Relaxed structures from a DFT study of these cases:
- the reaction Al(NH2)* + F* + NH3(g) → Al(NH2)2* + HF(g) at a top Al atom (originally bonded to 3 F and 3 O) on fluorinated α-Al2O3(0001), with 10.2 F per nm²
- the reaction Al(NH2)2* + F* → Al vacancy + AlF(NH2)2(g) at a top Al atom (originally bonded to 3 F and 3 O) on fluorinated α-Al2O3(0001), with 10.2 F per nm²
- the reaction Al* + 3 F* → Al vacancy + AlF3(g) at a top Al atom (originally bonded to 3 F and 3 O) on fluorinated α-Al2O3(0001), with 10.2 F per nm²
- the reaction Al* + 3 F* + 2 NH3(g) → Al vacancy + AlF(NH2)2(g) + 2 HF(g) at a top Al atom (originally bonded to 3 F and 3 O) on fluorinated α-Al2O3(0001), with 10.2 F per nm²
- a top Al atom (originally bonded to 3 F and 3 O) carrying 1 NH2 (the surface has 1 F fewer) on fluorinated α-Al2O3(0001), with 10.2 F per nm²
- a top Al atom (originally bonded to 3 F and 3 O) carrying 2 NH2 (the surface has 2 F fewer) on fluorinated α-Al2O3(0001), with 10.2 F per nm²

They can include metastable forms and reference structures, such as a clean host or a free molecule. Learned potentials proposed many of the starting structures, and made any amorphous part.

A slab (Al56F26H4N2O70), relaxed in r2SCAN+rVV10 with the first 42 atoms held:
158
Lattice="12.5758 0 0 -6.2879 10.891 0 0 0 30" pbc="T T F"
F 8.126 1.446 6.001
F 3.639 3.002 6.001
F -0.848 4.56 6
F 7.23 6.113 6.001
F 2.74 7.672 6
F -1.755 9.225 6
F 6.331 10.783 6
Al 0.031 0.167 7.603
Al 8.114 1.724 7.604
Al 3.624 3.28 7.603
Al -0.867 4.836 7.604
Al 7.217 6.391 7.604
Al 2.726 7.947 7.604
Al -1.766 9.503 7.603
F 8.436 0.029 8.319
F 3.944 1.584 8.319
F -0.547 3.14 8.318
F 7.538 4.697 8.318
F 3.046 6.253 8.318
F -1.445 7.808 8.318
F 6.639 9.364 8.318
O 11.106 0.622 8.385
O 1.325 1.072 8.357
O 6.614 2.178 8.385
O 9.409 2.628 8.357
O 2.123 3.734 8.385
O 4.918 4.184 8.357
O -2.368 5.29 8.385
O 0.427 5.74 8.357
O 5.716 6.846 8.385
O -4.065 7.295 8.357
O 1.225 8.402 8.385
O 4.02 8.852 8.357
O -3.267 9.957 8.384
O -0.472 10.407 8.357
Al 5.508 1.033 9.221
Al 1.017 2.589 9.221
Al 9.102 4.145 9.221
Al 4.61 5.701 9.221
Al 0.118 7.257 9.221
Al -4.372 8.813 9.221
Al 3.712 10.369 9.221
Al 2.663 0.471 9.545
Al 10.749 2.025 9.54
Al 6.249 3.578 9.546
Al 1.767 5.136 9.545
Al -2.723 6.695 9.537
Al 5.356 8.251 9.54
Al 0.864 9.805 9.543
O 4.286 0.112 10.469
O 6.811 0.527 10.488
O 9.609 0.901 10.465
O -0.203 1.668 10.467
O 2.323 2.078 10.498
O 5.112 2.457 10.477
O 7.881 3.222 10.467
O 10.407 3.637 10.488
O 0.631 4.01 10.469
O 3.395 4.775 10.478
O 5.916 5.195 10.489
O 8.717 5.569 10.46
O -1.099 6.33 10.466
O 1.425 6.748 10.486
O 4.22 7.124 10.465
O 6.983 7.891 10.464
O -3.068 8.303 10.482
O -0.273 8.677 10.464
O 2.491 9.446 10.466
O 5.015 9.861 10.486
O -4.767 10.235 10.463
Al 0.012 0.014 11.292
Al 8.1 1.564 11.294
Al 3.599 3.12 11.339
Al -0.876 4.675 11.294
Al 7.208 6.239 11.281
Al 2.708 7.79 11.293
Al -1.785 9.344 11.293
Al 5.368 1.026 11.832
Al 0.896 2.584 11.831
Al 8.982 4.141 11.806
Al 4.477 5.702 11.817
Al -0.014 7.25 11.818
Al -4.51 8.815 11.815
Al 3.572 10.365 11.819
O 8.347 0.142 12.645
O 11.143 0.516 12.625
O 6.648 2.082 12.63
O 9.174 2.489 12.649
O 2.189 3.612 12.643
O 7.478 4.827 12.627
O -2.319 5.179 12.625
O 0.206 5.589 12.646
O 2.97 6.365 12.649
O 5.762 6.746 12.625
O 8.286 7.158 12.642
O -1.529 7.91 12.643
O 1.27 8.293 12.62
O 3.793 8.709 12.648
O 6.552 9.475 12.647
O -3.227 9.844 12.615
O -0.702 10.256 12.643
O 1.096 0.924 12.652
O 3.888 1.699 12.695
O -0.628 3.247 12.655
O 4.711 4.044 12.666
Al 6.346 3.721 13.502
Al 2.731 0.567 13.593
Al 10.794 2.124 13.573
Al 1.839 5.222 13.568
Al -2.659 6.787 13.569
Al 5.416 8.358 13.573
Al 0.92 9.903 13.58
Al 12.449 0.009 13.885
Al 7.928 1.553 13.895
Al -1.015 4.67 13.889
Al 7.077 6.256 13.876
Al 2.565 7.78 13.884
Al -1.93 9.327 13.883
Al 3.548 3.086 13.999
O 6.848 0.406 14.723
O 2.324 1.967 14.734
O 7.63 3.092 14.743
O 10.437 3.535 14.731
O 5.974 5.101 14.705
O 1.458 6.641 14.72
O -3.035 8.177 14.723
O 5.048 9.76 14.731
F 9.51 1.02 14.804
O -0.458 1.516 14.765
F 0.529 4.117 14.824
O 3.149 4.658 14.757
F 8.628 5.679 14.799
O -1.328 6.183 14.758
F 4.137 7.24 14.82
O 6.756 7.756 14.764
F -0.355 8.773 14.787
O 2.265 9.292 14.757
F -4.868 10.343 14.808
O -2.272 10.809 14.76
N 4.891 2.531 15.405
Al 0.835 2.422 15.51
Al 8.935 3.991 15.494
Al 4.463 5.549 15.479
Al -0.036 7.097 15.51
Al -4.519 8.663 15.508
Al 3.545 10.214 15.503
Al 5.352 0.663 15.667
H 5.704 3.052 15.738
H 4.229 2.665 16.179
F 0.879 2.638 17.126
F 8.849 4.21 17.107
F 4.504 5.679 17.105
F -0.03 7.305 17.126
F -4.521 8.936 17.116
F 3.504 10.479 17.112
N 5.491 0.126 17.337
H 0.069 10.878 17.835
H -1.564 10.76 17.938

A slab (Al56F26H4N2O70), relaxed in r2SCAN+rVV10 with the first 42 atoms held:
158
Lattice="12.5758 0 0 -6.2879 10.891 0 0 0 30" pbc="T T F"
F 8.126 1.446 6.001
F 3.639 3.002 6.001
F -0.848 4.56 6
F 7.23 6.113 6.001
F 2.74 7.672 6
F -1.755 9.225 6
F 6.331 10.783 6
Al 0.031 0.167 7.603
Al 8.114 1.724 7.604
Al 3.624 3.28 7.603
Al -0.867 4.836 7.604
Al 7.217 6.391 7.604
Al 2.726 7.947 7.604
Al -1.766 9.503 7.603
F 8.436 0.029 8.319
F 3.944 1.584 8.319
F -0.547 3.14 8.318
F 7.538 4.697 8.318
F 3.046 6.253 8.318
F -1.445 7.808 8.318
F 6.639 9.364 8.318
O 11.106 0.622 8.385
O 1.325 1.072 8.357
O 6.614 2.178 8.385
O 9.409 2.628 8.357
O 2.123 3.734 8.385
O 4.918 4.184 8.357
O -2.368 5.29 8.385
O 0.427 5.74 8.357
O 5.716 6.846 8.385
O -4.065 7.295 8.357
O 1.225 8.402 8.385
O 4.02 8.852 8.357
O -3.267 9.957 8.384
O -0.472 10.407 8.357
Al 5.508 1.033 9.221
Al 1.017 2.589 9.221
Al 9.102 4.145 9.221
Al 4.61 5.701 9.221
Al 0.118 7.257 9.221
Al -4.372 8.813 9.221
Al 3.712 10.369 9.221
Al 2.671 0.474 9.544
Al 10.747 2.028 9.535
Al 1.767 5.135 9.545
Al -2.729 6.694 9.541
Al 5.364 8.249 9.533
Al 0.865 9.808 9.543
Al 6.25 3.58 9.551
O 4.3 0.113 10.477
O 6.814 0.521 10.494
O 9.609 0.904 10.465
O -0.203 1.675 10.459
O 2.325 2.09 10.489
O 5.121 2.453 10.49
O 7.876 3.225 10.463
O 10.411 3.64 10.484
O 0.623 4.015 10.481
O 3.384 4.778 10.468
O 5.915 5.198 10.478
O 8.714 5.568 10.473
O -1.102 6.333 10.477
O 1.42 6.749 10.494
O 4.223 7.124 10.46
O 6.993 7.889 10.451
O -3.056 8.304 10.48
O -0.268 8.683 10.481
O 2.494 9.44 10.465
O 5.016 9.858 10.47
O -4.749 10.243 10.46
Al 0.021 0.009 11.279
Al 8.084 1.569 11.297
Al 3.607 3.122 11.325
Al -0.896 4.68 11.301
Al 7.193 6.24 11.301
Al 2.72 7.781 11.287
Al -1.785 9.351 11.296
Al 0.894 2.597 11.811
Al 8.936 4.175 11.819
Al 4.493 5.689 11.811
Al -0.011 7.246 11.825
Al -4.477 8.811 11.812
Al 3.594 10.352 11.791
Al 5.366 1.048 11.875
O 8.389 0.143 12.641
O 11.191 0.483 12.579
O 1.085 0.977 12.643
O 9.188 2.53 12.612
O 4.69 4.054 12.63
O 2.981 6.37 12.642
O 5.773 6.739 12.609
O 8.308 7.161 12.628
O 1.285 8.294 12.635
O 3.801 8.707 12.645
O 6.569 9.467 12.577
O -3.169 9.845 12.605
O 3.841 1.667 12.702
O 6.694 2.047 12.676
O -0.639 3.23 12.694
O 2.168 3.615 12.657
O 7.431 4.803 12.651
O -2.314 5.151 12.66
O 0.208 5.58 12.664
O -1.502 7.907 12.675
O -0.667 10.282 12.715
Al 10.748 2.039 13.423
Al 5.468 8.342 13.531
Al 0.973 9.903 13.525
Al 1.862 5.24 13.555
Al -2.679 6.794 13.626
Al 2.64 0.528 13.656
Al 6.293 3.666 13.671
Al 8.06 1.627 13.92
Al 3.552 3.103 13.932
Al -1.027 4.66 13.908
Al 7.103 6.238 13.892
Al 2.609 7.787 13.89
Al -1.886 9.333 13.883
Al 6.284 10.838 13.881
F 7.017 0.397 14.715
O 9.643 1.129 14.744
F 5.089 2.745 14.747
F 8.699 5.695 14.684
O 1.482 6.654 14.721
O 6.789 7.772 14.717
O 5.093 9.735 14.671
O -4.784 10.44 14.736
F -2.228 10.827 14.738
O -0.469 1.507 14.781
O 2.413 2.015 14.827
O 7.7 3.124 14.801
O 3.164 4.652 14.761
O 5.983 5.147 14.758
O -1.3 6.179 14.784
F 4.141 7.243 14.824
O -2.991 8.232 14.758
F -0.327 8.831 14.845
O 2.283 9.312 14.784
O 10.523 3.509 14.936
F 0.557 4.117 14.861
Al 3.601 10.322 15.317
Al -4.542 8.82 15.429
Al 0.889 2.442 15.453
Al 4.468 5.55 15.505
Al -0.016 7.124 15.484
Al 8.897 3.992 15.744
Al 10.804 1.926 16.115
F 9.428 2.641 16.948
N 10.517 0.146 16.966
F 8.646 5.01 17.025
N -0.106 2.591 17.058
F 4.362 5.772 17.127
F 0.04 7.259 17.118
F -4.665 8.96 17.076
H 5.014 10.493 17.317
H -0.161 3.521 17.468
H 9.873 0.257 17.744
H 0.157 1.978 17.825

A slab (Al56F26H4N2O70), relaxed in r2SCAN+rVV10 with the first 42 atoms held:
158
Lattice="12.5758 0 0 -6.2879 10.891 0 0 0 30" pbc="T T F"
F 8.126 1.446 6.001
F 3.639 3.002 6.001
F -0.848 4.56 6
F 7.23 6.113 6.001
F 2.74 7.672 6
F -1.755 9.225 6
F 6.331 10.783 6
Al 0.031 0.167 7.603
Al 8.114 1.724 7.604
Al 3.624 3.28 7.603
Al -0.867 4.836 7.604
Al 7.217 6.391 7.604
Al 2.726 7.947 7.604
Al -1.766 9.503 7.603
F 8.436 0.029 8.319
F 3.944 1.584 8.319
F -0.547 3.14 8.318
F 7.538 4.697 8.318
F 3.046 6.253 8.318
F -1.445 7.808 8.318
F 6.639 9.364 8.318
O 11.106 0.622 8.385
O 1.325 1.072 8.357
O 6.614 2.178 8.385
O 9.409 2.628 8.357
O 2.123 3.734 8.385
O 4.918 4.184 8.357
O -2.368 5.29 8.385
O 0.427 5.74 8.357
O 5.716 6.846 8.385
O -4.065 7.295 8.357
O 1.225 8.402 8.385
O 4.02 8.852 8.357
O -3.267 9.957 8.384
O -0.472 10.407 8.357
Al 5.508 1.033 9.221
Al 1.017 2.589 9.221
Al 9.102 4.145 9.221
Al 4.61 5.701 9.221
Al 0.118 7.257 9.221
Al -4.372 8.813 9.221
Al 3.712 10.369 9.221
Al 2.669 0.477 9.542
Al 10.75 2.03 9.537
Al 6.246 3.58 9.549
Al 1.768 5.134 9.547
Al -2.727 6.692 9.539
Al 5.358 8.246 9.54
Al 0.869 9.808 9.538
O 4.297 0.106 10.473
O 6.816 0.518 10.486
O 9.611 0.903 10.466
O -0.205 1.672 10.456
O 2.324 2.084 10.49
O 5.118 2.451 10.48
O 7.875 3.232 10.459
O 10.409 3.648 10.485
O 0.629 4.013 10.474
O 3.385 4.78 10.467
O 5.918 5.194 10.479
O 8.713 5.572 10.477
O -1.108 6.337 10.468
O 1.422 6.755 10.487
O 4.221 7.123 10.468
O 6.992 7.884 10.468
O -3.064 8.302 10.489
O -0.266 8.685 10.474
O 2.497 9.44 10.467
O 5.02 9.861 10.481
O -4.752 10.236 10.463
Al 0.026 0.018 11.273
Al 8.084 1.575 11.282
Al 3.602 3.124 11.337
Al -0.882 4.681 11.299
Al 7.186 6.225 11.301
Al 2.715 7.777 11.302
Al -1.78 9.35 11.285
Al 0.899 2.603 11.833
Al 8.951 4.172 11.813
Al 4.46 5.689 11.827
Al 0.002 7.249 11.811
Al -4.488 8.798 11.813
Al 3.588 10.354 11.796
Al 5.369 1.046 11.853
O 8.381 0.139 12.64
O 11.179 0.498 12.606
O 1.074 0.953 12.64
O 6.689 2.041 12.645
O 9.185 2.523 12.6
O 4.695 4.056 12.624
O 0.197 5.609 12.625
O 5.767 6.733 12.616
O -1.499 7.924 12.65
O 1.284 8.301 12.632
O 3.801 8.706 12.644
O 6.572 9.463 12.613
O -3.194 9.846 12.616
O 3.853 1.667 12.67
O -0.631 3.226 12.659
O 2.188 3.608 12.655
O 7.454 4.804 12.683
O -2.327 5.158 12.684
O 2.956 6.362 12.669
O 8.311 7.138 12.66
O -0.676 10.283 12.704
Al 10.759 2.078 13.457
Al 5.442 8.332 13.546
Al 0.966 9.891 13.533
Al 2.668 0.546 13.569
Al 6.251 3.651 13.639
Al -2.633 6.808 13.576
Al 1.813 5.203 13.657
Al 8.05 1.591 13.879
Al -0.928 4.666 13.905
Al 7.076 6.236 13.892
Al 2.603 7.789 13.903
Al -1.878 9.334 13.875
Al 6.207 10.839 13.865
Al 3.501 3.092 13.968
F 6.99 0.395 14.701
F 5.076 2.729 14.727
F 0.59 4.282 14.733
O 6.789 7.775 14.719
O -3.008 8.23 14.722
O 5.066 9.717 14.688
F -2.252 10.805 14.731
O 9.616 1.17 14.774
O 2.437 1.936 14.791
O 7.648 3.083 14.755
O 10.542 3.482 14.786
O 3.189 4.654 14.779
O 5.99 5.132 14.767
O -1.331 6.191 14.775
O 1.476 6.699 14.752
F 4.15 7.239 14.824
F -0.333 8.832 14.824
O 2.292 9.336 14.782
O -0.439 1.411 14.94
O -4.84 10.515 14.851
F 8.638 5.644 14.956
Al 8.949 3.957 15.437
Al -4.538 8.798 15.44
Al 3.598 10.359 15.355
Al 4.475 5.546 15.518
Al -0.034 7.109 15.508
Al 1.182 1.301 15.789
Al 10.798 2.018 16.19
N 10.424 0.229 17.016
F -0.533 2.765 17.069
N 9.352 3.174 17.069
F 4.481 5.805 17.138
F -0.075 7.354 17.128
F -4.558 8.751 17.086
F 1.3 0.888 17.37
H 4.955 10.686 17.439
H 8.555 2.772 17.551
H 9.743 0.293 17.767
H 9.885 3.693 17.762

A slab (Al56F26H4N2O70), relaxed in r2SCAN+rVV10 with the first 42 atoms held:
158
Lattice="12.5758 0 0 -6.2879 10.891 0 0 0 30" pbc="T T F"
F 8.126 1.446 6.001
F 3.639 3.002 6.001
F -0.848 4.56 6
F 7.23 6.113 6.001
F 2.74 7.672 6
F -1.755 9.225 6
F 6.331 10.783 6
Al 0.031 0.167 7.603
Al 8.114 1.724 7.604
Al 3.624 3.28 7.603
Al -0.867 4.836 7.604
Al 7.217 6.391 7.604
Al 2.726 7.947 7.604
Al -1.766 9.503 7.603
F 8.436 0.029 8.319
F 3.944 1.584 8.319
F -0.547 3.14 8.318
F 7.538 4.697 8.318
F 3.046 6.253 8.318
F -1.445 7.808 8.318
F 6.639 9.364 8.318
O 11.106 0.622 8.385
O 1.325 1.072 8.357
O 6.614 2.178 8.385
O 9.409 2.628 8.357
O 2.123 3.734 8.385
O 4.918 4.184 8.357
O -2.368 5.29 8.385
O 0.427 5.74 8.357
O 5.716 6.846 8.385
O -4.065 7.295 8.357
O 1.225 8.402 8.385
O 4.02 8.852 8.357
O -3.267 9.957 8.384
O -0.472 10.407 8.357
Al 5.508 1.033 9.221
Al 1.017 2.589 9.221
Al 9.102 4.145 9.221
Al 4.61 5.701 9.221
Al 0.118 7.257 9.221
Al -4.372 8.813 9.221
Al 3.712 10.369 9.221
Al 2.67 0.474 9.544
Al 10.747 2.028 9.535
Al 1.767 5.135 9.545
Al -2.729 6.694 9.54
Al 5.364 8.249 9.533
Al 0.865 9.808 9.543
Al 6.251 3.58 9.551
O 4.3 0.113 10.477
O 6.814 0.521 10.494
O 9.609 0.904 10.465
O -0.203 1.676 10.459
O 2.325 2.09 10.489
O 5.121 2.453 10.49
O 7.876 3.225 10.463
O 10.411 3.64 10.485
O 0.623 4.015 10.481
O 3.384 4.777 10.468
O 5.915 5.198 10.478
O 8.714 5.568 10.473
O -1.102 6.333 10.477
O 1.42 6.749 10.495
O 4.223 7.124 10.46
O 6.993 7.889 10.451
O -3.056 8.304 10.48
O -0.268 8.683 10.481
O 2.494 9.44 10.465
O 5.016 9.858 10.47
O -4.749 10.243 10.461
Al 0.021 0.01 11.279
Al 8.084 1.569 11.297
Al 3.607 3.122 11.325
Al -0.896 4.68 11.301
Al 7.193 6.24 11.3
Al 2.72 7.781 11.287
Al -1.785 9.351 11.296
Al 0.894 2.597 11.811
Al 8.936 4.175 11.819
Al 4.493 5.689 11.811
Al -0.011 7.246 11.825
Al -4.477 8.811 11.812
Al 3.594 10.352 11.791
Al 5.366 1.048 11.874
O 8.389 0.143 12.641
O 11.191 0.483 12.579
O 1.086 0.977 12.643
O 9.188 2.53 12.612
O 4.69 4.054 12.63
O 2.981 6.37 12.642
O 5.772 6.739 12.609
O 8.308 7.161 12.628
O 1.284 8.294 12.635
O 3.801 8.707 12.645
O 6.569 9.467 12.577
O -3.169 9.845 12.606
O 3.841 1.668 12.702
O 6.694 2.047 12.676
O -0.639 3.23 12.694
O 2.169 3.616 12.657
O 7.431 4.803 12.651
O -2.315 5.151 12.661
O 0.208 5.58 12.664
O -1.503 7.907 12.675
O -0.666 10.282 12.716
Al 10.748 2.039 13.423
Al 5.468 8.341 13.53
Al 0.973 9.903 13.525
Al 1.862 5.24 13.555
Al -2.679 6.794 13.627
Al 2.64 0.528 13.656
Al 6.293 3.666 13.671
Al 8.061 1.627 13.92
Al 3.552 3.103 13.931
Al -1.027 4.66 13.908
Al 7.103 6.238 13.892
Al 2.609 7.787 13.89
Al -1.887 9.333 13.883
Al 6.283 10.838 13.881
F 7.017 0.397 14.715
O 9.644 1.129 14.744
F 5.089 2.745 14.747
F 8.698 5.696 14.685
O 1.482 6.654 14.72
O 6.788 7.772 14.716
O 5.093 9.734 14.672
O -4.784 10.44 14.736
F -2.228 10.827 14.738
O -0.469 1.507 14.781
O 2.414 2.015 14.827
O 7.7 3.124 14.801
O 3.164 4.652 14.761
O 5.983 5.147 14.758
O -1.3 6.179 14.784
F 4.141 7.243 14.824
O -2.992 8.232 14.759
F -0.327 8.831 14.847
O 2.283 9.311 14.785
O 10.524 3.509 14.936
F 0.557 4.117 14.861
Al 3.601 10.322 15.317
Al -4.544 8.82 15.429
Al 0.89 2.442 15.453
Al 4.468 5.55 15.504
Al -0.015 7.123 15.484
Al 8.897 3.991 15.745
Al 10.805 1.925 16.114
F 9.429 2.639 16.948
N 10.517 0.146 16.966
F 8.648 5.006 17.027
N -0.105 2.591 17.058
F 4.362 5.773 17.127
F 0.043 7.258 17.118
F -4.671 8.96 17.076
H 5.014 10.494 17.319
H -0.16 3.52 17.468
H 9.873 0.261 17.744
H 0.158 1.977 17.825

A slab (Al56F26H4N2O70), relaxed in r2SCAN+rVV10 with the first 42 atoms held:
158
Lattice="12.5758 0 0 -6.2879 10.891 0 0 0 30" pbc="T T F"
F 8.126 1.446 6.001
F 3.639 3.002 6.001
F -0.848 4.56 6
F 7.23 6.113 6.001
F 2.74 7.672 6
F -1.755 9.225 6
F 6.331 10.783 6
Al 0.031 0.167 7.603
Al 8.114 1.724 7.604
Al 3.624 3.28 7.603
Al -0.867 4.836 7.604
Al 7.217 6.391 7.604
Al 2.726 7.947 7.604
Al -1.766 9.503 7.603
F 8.436 0.029 8.319
F 3.944 1.584 8.319
F -0.547 3.14 8.318
F 7.538 4.697 8.318
F 3.046 6.253 8.318
F -1.445 7.808 8.318
F 6.639 9.364 8.318
O 11.106 0.622 8.385
O 1.325 1.072 8.357
O 6.614 2.178 8.385
O 9.409 2.628 8.357
O 2.123 3.734 8.385
O 4.918 4.184 8.357
O -2.368 5.29 8.385
O 0.427 5.74 8.357
O 5.716 6.846 8.385
O -4.065 7.295 8.357
O 1.225 8.402 8.385
O 4.02 8.852 8.357
O -3.267 9.957 8.384
O -0.472 10.407 8.357
Al 5.508 1.033 9.221
Al 1.017 2.589 9.221
Al 9.102 4.145 9.221
Al 4.61 5.701 9.221
Al 0.118 7.257 9.221
Al -4.372 8.813 9.221
Al 3.712 10.369 9.221
Al 2.673 0.478 9.539
Al 10.747 2.034 9.533
Al -2.727 6.691 9.542
Al 5.359 8.243 9.534
Al 0.866 9.807 9.541
Al 6.252 3.583 9.55
Al 1.764 5.134 9.55
O 4.298 0.109 10.477
O 6.814 0.523 10.498
O 9.609 0.902 10.46
O -0.202 1.676 10.451
O 2.328 2.086 10.49
O 5.126 2.453 10.484
O 7.879 3.228 10.463
O 10.412 3.645 10.485
O 0.626 4.014 10.483
O 3.385 4.778 10.469
O 5.915 5.197 10.478
O 8.715 5.572 10.477
O -1.109 6.338 10.476
O 1.418 6.75 10.487
O 4.221 7.122 10.467
O 6.99 7.887 10.46
O -3.061 8.309 10.488
O -0.269 8.686 10.48
O 2.493 9.437 10.464
O 5.021 9.851 10.468
O -4.75 10.239 10.458
Al 0.021 0.018 11.237
Al 8.093 1.577 11.297
Al 3.61 3.127 11.329
Al -0.892 4.683 11.322
Al 7.188 6.227 11.306
Al 2.71 7.769 11.293
Al -1.779 9.352 11.292
Al 0.898 2.611 11.828
Al 8.951 4.179 11.825
Al 4.47 5.688 11.828
Al -0.018 7.242 11.827
Al -4.481 8.794 11.803
Al 3.579 10.344 11.782
Al 5.393 1.056 11.857
O 11.183 0.483 12.549
O 8.387 0.142 12.637
O 1.091 0.952 12.63
O 9.196 2.53 12.611
O 4.702 4.058 12.635
O 0.2 5.602 12.646
O 5.771 6.733 12.621
O 8.306 7.161 12.638
O 1.273 8.298 12.63
O 3.794 8.701 12.636
O 6.582 9.454 12.606
O -3.203 9.856 12.626
O 3.872 1.678 12.668
O 6.707 2.053 12.676
O -0.636 3.229 12.674
O 2.189 3.604 12.662
O 7.44 4.805 12.658
O -2.306 5.144 12.681
O 2.955 6.356 12.665
O -1.522 7.92 12.676
O -0.68 10.288 12.715
Al 10.762 2.059 13.427
Al 2.695 0.565 13.543
Al 5.44 8.313 13.539
Al 0.968 9.903 13.522
Al -2.678 6.781 13.635
Al 6.304 3.671 13.678
Al 1.807 5.2 13.652
Al 6.199 10.814 13.794
Al 8.072 1.627 13.919
Al 3.552 3.126 13.944
Al -0.964 4.659 13.946
Al 7.117 6.243 13.902
Al 2.592 7.776 13.885
Al -1.887 9.327 13.885
F 7.013 0.402 14.709
O 9.648 1.128 14.741
O -0.478 1.453 14.736
F 5.103 2.744 14.739
F 8.704 5.709 14.7
O 6.792 7.793 14.73
O 5.069 9.719 14.657
F -2.27 10.815 14.73
O 2.482 1.965 14.792
O 7.723 3.121 14.811
F 0.582 4.255 14.771
O 3.193 4.662 14.784
O 6.002 5.154 14.77
O -1.316 6.207 14.788
O 1.483 6.686 14.754
F 4.157 7.253 14.809
O -3.033 8.267 14.763
F -0.346 8.841 14.847
O 2.271 9.312 14.771
O -2.011 3.489 14.946
O -4.894 10.599 14.91
Al 3.581 10.322 15.308
Al 4.486 5.561 15.515
Al -0.022 7.126 15.507
Al -4.565 8.837 15.458
Al 1.092 1.436 15.607
Al 8.942 3.959 15.756
Al 10.891 1.9 16.103
N 10.495 0.115 16.959
F 9.547 2.637 16.977
F 8.647 4.97 17.032
N 0.105 2.179 17.064
F 4.409 5.838 17.132
F 0 7.325 17.135
F -4.682 9.07 17.098
H 0.372 3.157 17.183
H 4.941 10.427 17.357
H 9.828 0.285 17.707
H 0.161 1.778 17.996
